DFT results

[RPBE ΔSCF on r2SCAN+rVV10 geometries] clean RuAl(110) slab, C atom (bonded to 2 H, N and C; C-N 1.46 Å, C-C 1.52 Å) of intact adsorbed SiH3(NEt2), surface coverage 1.00 nm⁻² (remark: its lab check passed, but had no case like this; at best metastable, as a reacted form is lower): binding energy E_b of the carbon 1s level with respect to the Fermi energy after calibration to one experimental line = 285.61 eV
[PBEsol ΔSCF on r2SCAN+rVV10 geometries] hydroxylated α-cristobalite SiO₂(101) (single silanols, 4.9 OH/nm²), C atom (in a molecule with no bond to the surface; bonded to H, N and C; one of 2 alike) of intact adsorbed pyridine, surface coverage 0.61 nm⁻² (remark: its lab check passed, but had no case like this): E_B(C 1s) (adsorbate-free surface E_vac = 0, calibrated to one experimental line) = 291.45 eV
[r2SCAN ΔSCF on r2SCAN+rVV10 geometries] amorphous InGaZnO4 with 6.9 OH per nm², C atom (in C5HF6O2; bonded to 3 F and C; one of 2 alike) of reacted hexafluoroacetylacetone (enol) (split into C5HF6O2 (on Ga) and H (on O)), coverage 0.86 per nm² (remark: its lab check passed, but had no case like this; one small patch, and a learned potential made the glass; the surface is metastable, as it has a lower form; other products may be lower; less sure, as electrons probably drifted into a level that the hole pulls down): E_B(C 1s) (adsorbate-free surface E_vac = 0, calibrated to one experimental line) = 297.56 eV
[PBEsol ΔSCF on r2SCAN+rVV10 geometries] Al₂O₃(0001) (α phase, clean surface), C atom (bonded to 3 H and Si; C-Si 1.88 Å) of intact adsorbed SiMe2(NMe2)2, surface coverage 0.73 nm⁻² (remark: its lab check passed, but had no case like this; at best metastable, as a reacted form is lower): E_B(C 1s) (adsorbate-free surface E_vac = 0, calibrated to one experimental line) = 290.41 eV
[r2SCAN ΔSCF on r2SCAN+rVV10 geometries] bare Si(100) p(2×2) surface with tilted dimers, C atom (bonded to 3 H and C; one of 4 alike) of intact adsorbed SiH3(NiPr2), surface coverage 0.85 nm⁻² (remark: its lab check passed, but had no case like this; at best metastable, as a reacted form is lower): E_B(C 1s) (adsorbate-free surface E_vac = 0, calibrated to one experimental line) = 289.92 eV
[RPBE ΔSCF on r2SCAN+rVV10 geometries] p(2×2)-O/Ir(111) (0.25 ML, fcc hollow), C atom (bonded to H and 2 O) of intact adsorbed HCOOH, surface coverage 0.98 nm⁻²: binding energy E_b of the carbon 1s level with respect to the Fermi energy after calibration to one experimental line = 287.35 eV
[r2SCAN ΔSCF on r2SCAN+rVV10 geometries] Mo(110), with half a layer of O in threefold hollows (2×1), C atom (bonded to H and 2 C, and to Mo of the surface) of intact adsorbed (benzene)(1,3-cyclohexadiene)ruthenium, coverage 0.89 per nm² (remark: its lab check passed, but had no case like this; partly dissociated, with a bond stretched by over 18%; at best metastable, as a reacted form is lower): binding energy E_b of the carbon 1s level with respect to the Fermi energy after calibration to one experimental line = 283.92 eV
[PBEsol ΔSCF on r2SCAN+rVV10 geometries] pristine copper (111) substrate, C atom (in CCl2; bonded to 2 Cl) of reacted CCl4 (split into CCl2 (on Cu) and 2 × Cl (on Cu)), surface coverage 1.14 nm⁻² (remark: its lab check passed, but had no case like this; other products may be lower): binding energy E_b of the carbon 1s level with respect to the Fermi energy after calibration to one experimental line = 284.38 eV